{"compound": "an O vacancy near the interface of amorphous HfO2 on monolayer WSe2", "system": "2.0 Å into the amorphous HfO2 from interface 2, at a site bonded to 3 Hf", "method": "HISS", "remark": "one site in one model; one charge is only metastable; the defect moves or rebonds away from this site; the same calculation in HSE06 missed its lab check", "Et − EV (+1/0, ML WSe₂) [eV]": -0.28}
{"compound": "non-bridging O bonded to one Al near the a-Al₂O₃/1L WSe₂ interface", "system": "in the amorphous Al₂O₃, 1.2 Å away from interface 2", "method": "r2SCAN+rVV10", "remark": "one site in one model; one charge is only metastable; the defect moves or rebonds away from this site; not converged with the cell's size; the same calculation in HSE06 missed its lab check", "Et − EV (+1/-1, ML WSe₂) [eV]": -1.36}